When isolated Sn atom on substrate-free 1H-WSe2 single layer with two side-by-side through-thickness Se divacancies (as adsorbed) is calculated with r2SCAN+rVV10, the Bader charge of Sn is 0.44 e, the Hirshfeld moment of Sn is 0.00 μB, the net spin moment is 0.0 μB and the shortest Sn-W distance is 2.87 Å.

We ran r2SCAN on Sn interstitial migration in TiN (Fm-3m, No. 225) and found that its Bader charge of Sn (in the lowest state) is -0.77 e, its magnetic moment of Sn (in the lowest state) is 0 μB, its relaxation volume (in the lowest state) is 31.6 Å³, its shortest Sn-Ti distance (in the lowest state) is 2.40 Å and its shortest Sn-N distance (in the lowest state) is 2.82 Å.

When an additional tin atom in the amorphous Ta40W35Si25 matrix (atom relaxed after insertion at the largest voids, unweighted mean over sites) is calculated with r2SCAN (remark: a learned potential made the glass), the Bader charge of Sn (at rest) is -0.39 e, the Bader volume of Sn (at rest) is 19.6 Å³, the magnetic moment of Sn (at rest) is 0 μB and the distance from Sn to its nearest atom (at rest) is 2.60 Å.

We ran r2SCAN on vacancy-assisted Sn migration in Mo2C (Pbcn, No. 60) (replacing molybdenum, paired with a molybdenum vacancy, with a < c < b) and found that its Bader charge of Sn (at the transition state) is 0.68 e, its magnetic moment of Sn (at the transition state) is 0.01 μB, its relaxation volume (at the transition state) is 2.1 Å³, its shortest Sn-C distance (at the transition state) is 2.24 Å and its shortest Sn-Mo distance (at the transition state) is 2.65 Å.

When Hf-site Sn neighboring O-site S in baddeleyite-type HfO2 (charge +2, on the O site with 3 Hf at 2.04 to 2.14 Å, atom: Sn with 6 O at 2.03 to 2.22 Å, part of the defect) is calculated with r2SCAN, the Bader charge of Sn (ground state) is 2.51 e.

We ran r2SCAN on an extra Sn atom in amorphous W36Si14N50 (relaxed from the largest voids, mean over sites) (remark: a learned potential made the glass) and found that its Bader charge of Sn (at rest) is 1.02 e, its Bader volume of Sn (at rest) is 19.0 Å³, its magnetic moment of Sn (at rest) is 0 μB and its distance from Sn to its nearest atom (at rest) is 2.22 Å.

When a surface Sn atom (bonded to 5 O, and to O of the adsorbate; 2.0 Å below the adsorbate-free surface's top heavy atom) beside the adsorbed product of the step OH* + CF3COOH → O2CCF3* + H2O on hydroxylated rutile SnO2(110) (OH_t 4.7 nm⁻², OH_br 4.7 nm⁻²) (at a coverage of 0.78/nm²) is calculated with r2SCAN on r2SCAN+rVV10 geometries (remark: the product may have lower forms), the Bader charge of Sn (ground state) is 2.58 e and the Bader charge of Sn (with the core hole, counting its charge) is 2.90 e.

We ran r2SCAN on vacancy-assisted Sn migration in IrAl (Pm-3m, No. 221) (initial configuration Sn on Ir site plus V(Ir), ground-state pair has Sn shifted to the Al site) and found that its Bader charge of Sn (at the transition state) is 0.09 e, its magnetic moment of Sn (at the transition state) is 0 μB, its relaxation volume (at the transition state) is 14.4 Å³, its shortest Sn-Ir distance (at the transition state) is 2.67 Å and its shortest Sn-Al distance (at the transition state) is 2.67 Å.

When a Sn atom (bonded to 4 Cl, and to O of the surface) of intact adsorbed SnCl4 on Si(100)-(2×1) with one OH and one H coadsorbed on each dimer in a non-alternating arrangement along the row (at a coverage of 0.85/nm²) is calculated with r2SCAN on r2SCAN+rVV10 geometries (remark: the surface is metastable, as it has a lower form; at best metastable, as a reacted form is lower), the Bader charge of Sn (ground state) is 2.11 e.